First-principles data

r2SCAN+rVV10 run on CaTlSCl, 2D form, parallel-stacked bilayer, Tl on top of Ca (remark: doubtful) finished: electron affinity = 5.94 eV
rVV10 run on CoSe (cobalt monoselenide), 2D form, two monolayers stacked with a 180° twist, selenium above cobalt finished: calculated band gap = 0.00 eV
N12 run on Hf2MnNi2 (Immm) (remark: doubtful: it relaxed to a cell whose proportions differ from the given one's by over 8%) finished: volume = 14.9 Å³/atom
DFT (PBEsol) run on hexagonal Ni3Sn finished: reflectance at 589 nm = 60.24 %, refractive index at 589 nm = 2.277, extinction coefficient at 589 nm = 3.488, refractive index at 193 nm = 1.700, extinction coefficient at 193 nm = 1.998
r2SCAN meta-GGA run on CuNiAlB2 (Cmmm), 2 + 2 superlattice finished: volume = 9.9 Å³/atom
DFT (PBEsol) run on Cu3FeSe2S2 (Cmm2), (1+1) SL finished: bulk modulus = 40 GPa
optPBE-vdW run on Cr2B3 (Cmcm) (remark: doubtful: it includes the strain energy of another functional's geometry) finished: energy of formation = -0.38 eV/atom
MS-PBEl run on InCu5 (P-3m1) (remark: doubtful: it includes the strain energy of another functional's geometry) finished: energy of formation = 0.21 eV/atom
MACE-MPA-0+D3(BJ) (machine-learned potential) run on ordered Hg0.75Zn0.25Se0.25S0.25Te0.5 (P3m1), (3+3) SL finished: volume = 29.8 Å³/atom
optB86b-vdW run on delafossite copper aluminum dioxide (R-3m) (remark: doubtful: it includes the strain energy of another functional's geometry) finished: energy of formation = -2.28 eV/atom
HSE06 hybrid DFT run on W2Ag2CuAl3 (P4mm) finished: calculated band gap = 0.00 eV
vdW-DF2 run on HfScNb2 (Cmm2) finished: calculated band gap = 0.00 eV
DFT (PBEsol) run on ordered Cs0.5K0.5TlPb (P4mm) finished: calculated band gap = 0.00 eV
MS2 run on ScRh2NiB (P4/mmm) (remark: doubtful: the average over energy may be far from the value at the Fermi level itself, and can even change the other way) finished: density of states within about 0.4 eV of the Fermi level = 0.182 states/eV per atom
SevenNet-0 (machine-learned potential) run on Ba2NiPtRu2Ge4 (P-4m2), 1 + 1 superlattice finished: bulk modulus = 59 GPa
DFT (PBEsol) run on ordered ZnIn0.5Ga0.5PO (Pm), (1+1) SL finished: reflectance at 589 nm = 28.16 %, refractive index at 589 nm = 3.076, extinction coefficient at 589 nm = 0.716, refractive index at 193 nm = 1.643, extinction coefficient at 193 nm = 2.030